Simulation summary

tetragonal Pt2AuCu9 [P4/mmm, tetragonal], neutral Cu vacancy defect (Vac_Cu) (site 2 of 4), 48-atom cell, μi = μi(pure element); DFT (r2SCAN); energy of formation: 1.4 eV
Pb3CdSSe3 [Imm2], sheet, 1 layer; hybrid DFT (HSE06); computed minimum vertical band gap: 1.880 eV; mh* (harmonic average over directions): 0.324 m_0
tetragonal ordered HgSe0.5Te0.5 [I-42d, tetragonal], Te-site Sb (Sb_Te), 1 of 8 replaced; DFT (r2SCAN); computed HOMO-LUMO gap: 0.000 eV
YTi2S4I [P4/mmm], (101) surface, 4.1 Å film; DFT (PBEsol); mean density of states in a window of roughly ±0.2 eV centred on EF: 0.852 states/eV per atom
CaCu5-type lanthanum pentanickel, Ni-site Zn (Zn_Ni) (6-fold site), 10% Zn-doped; DFT (PBEsol) (remark: doubtful: the average over energy may be far from the value at the Fermi level itself, and can even change the other way); mean density of states in a window of roughly ±0.4 eV centred on EF: 1.041 states/eV per atom
orthorhombic TiTaW4 [Cmmm, orthorhombic]; DFT (PBEsol); ΔEf: -0.1 eV per atom
hexagonal Ti2Ta [P6/mmm, hexagonal]; EAM (force field); mean atomic volume: 18 Å3/atom
TiNb3C2P2 [P3m1], (11-20) surface, 6.5 Å film; DFT (r2SCAN); vacuum work function: 4.1 eV
cubic Sc2ZnGa [Fm-3m, cubic]; DFT (r2SCAN); cell length a: 6.665 angstrom; D_calc: 5.048 g/cm^3; mean distance to the closest neighbouring atom: 2.886 angstrom; mean interatomic distance between zinc and its 8 nearest neighbouring atoms: 2.886 angstrom
trigonal CsLiTeCl6 [P312, trigonal], (11-20) surface, 9.9 Å thin film; DFT (PBEsol); VBM depth below vacuum: 6.3 eV
cubic SrPtIn [P213, cubic]; DFT (PBEsol); Poisson's ratio from the Hill-averaged bulk and shear moduli: 0.386; speed of sound (longitudinal, polycrystalline): 2.987 km s⁻¹; polycrystalline shear wave velocity: 1.288 km s⁻¹; ΘD (elastic): 142.2 K
InGaSb2 [I-42d], (110) surface, 6.7 Å film; PET-MAD-S 1.6+D3(BJ) (machine-learned potential); surface energy per unit area: 0.6 J/m²
tetragonal Mg3Cd2ZnTe6 [P-4m2, tetragonal], Te-site Bi (Bi_Te) (site 2 of 3), 1 of 24 replaced; DFT (r2SCAN) (remark: doubtful); substitution energy E_sub: 2.4 eV
Ge2STe [P21/m], (010) surface, 8.0 Å film; SevenNet-l3i5 (machine-learned potential); surface energy per unit area: 0.1 J/m²
rhombohedral CaCu3S3 [R-3, rhombohedral], neutral S vacancy defect (Vac_S), 28-atom cell, μi = μi(pure element); r2SCAN+rVV10 (remark: doubtful: it includes the strain energy of another functional's geometry); energy of formation: 2.2 eV
cubic NaAu3HfTe4 [P-43m, cubic], neutral Te vacancy defect (Vac_Te), supercell of 36 atoms; hybrid DFT (HSE06); computed largest energy gap near the Fermi level: 1.048 eV; computed HOMO-LUMO gap: 1.048 eV
Ti4Cu3Al [P4mm], Mo substituting for Ti (site 2 of 4), 1 in 16; DFT (PBEsol); substitution energy E_sub: 1.0 eV
orthorhombic Ti2NbPt3 [Imma, orthorhombic]; DFT (PBEsol); lowest Γ-point phonon frequency excluding acoustic modes (imaginary reported as negative): 83.63 1/cm
Co3N [P6322], Mn substituting for Co, 1 in 18; HSEsol; total magnetization of the cell: 26 Bohr magnetons; maximum spin magnetic moment on a single atom: 3.173 Bohr magnetons
Ni5Ga2Si [I4/mmm], (100) surface, 9.1 Å film; HISS; computed bandgap: 0.0 eV
ZrTi6Ge4 [R-3m], (0001) surface, 14.0 Å film; DFT (r2SCAN); mean distance to the closest neighbouring atom: 2.688 angstrom; film thickness (nucleus to nucleus): 12.65 angstrom; minimum interatomic distance: 2.669 angstrom
orthorhombic ordered InP0.5Sb0.5 [Ima2, orthorhombic]; DFT (PBEsol); bulk elastic modulus: 52 GPa
cubic CaYRhPd [F-43m, cubic]; optB88-vdW; mean density of states in a window of roughly ±0.4 eV centred on EF: 0.459 states/eV per atom
tetragonal Pb4SnSSe4 [I4/m, tetragonal], (100) surface, 9.5 Å thin film; DFT-LDA; computed bandgap: 0.8 eV